{"formula": "Ba2ScO3Br", "sg": "P4/nmm, No. 129", "xc": "DFT-HSE06", "computed minimum direct energy gap [eV]": 5.21, "computed E_g^SOC [eV]": 5.00}